Calculated properties

- gaseous RhH(CO)3, name: tricarbonylhydridorhodium: B2GP-PLYP-D3(BJ)//ωB97X-D3(BJ) (remark: not checked against measurements) VIE 8.78 eV, adiabatic ionization potential 8.63 eV, EA (vertical) 0.89 eV, AEA 1.38 eV, anion VDE 2.23 eV
- gaseous SbO(OH), name: hydroxooxoantimony: B2GP-PLYP-D3(BJ)//ωB97X-D3(BJ) (remark: not checked against measurements) VIE 10.28 eV, adiabatic ionization potential 9.90 eV, EA (vertical) 0.98 eV, AEA 1.24 eV, anion VDE 1.29 eV
- gaseous MeCp, name: methylcyclopentadienyl radical: ωB97M-V//ωB97X-D3(BJ) (remark: not checked against measurements; spin-contaminated) VIE 7.96 eV
- gaseous Fe(allyl), name: (allyl)iron: r2SCAN-D4//ωB97X-D3(BJ) (remark: not checked against measurements; a ground state's spin is unsure) VIE 6.83 eV, adiabatic ionization potential 6.55 eV, EA (vertical) 0.82 eV, AEA 0.99 eV
- gaseous BaO, name: barium monoxide: B2GP-PLYP-D3(BJ)//ωB97X-D3(BJ) (remark: not checked against measurements) VIE 6.94 eV, adiabatic ionization potential 6.70 eV, EA (vertical) 0.33 eV, AEA 0.40 eV, anion VDE 0.37 eV
- gaseous MoF(NH2), name: amidofluoromolybdenum: r2SCAN-D4//ωB97X-D3(BJ) (remark: not checked against measurements) VIE 8.15 eV, adiabatic ionization potential 7.63 eV, EA (vertical) 0.43 eV
- gaseous Si(OEt)3, name: triethoxosilicon: ωB97M-V//ωB97X-D3(BJ) (remark: not checked against measurements) VIE 7.30 eV, adiabatic ionization potential 5.68 eV, EA (vertical) 0.57 eV, AEA 1.59 eV, anion VDE 2.43 eV
- gaseous HfCl3(SMe), name: trichloro(methanethiolato)hafnium: PBE0-D3(BJ)//ωB97X-D3(BJ) (remark: not checked against measurements) VIE 9.65 eV, adiabatic ionization potential 9.12 eV, EA (vertical) 0.56 eV, AEA 1.01 eV, anion VDE 1.90 eV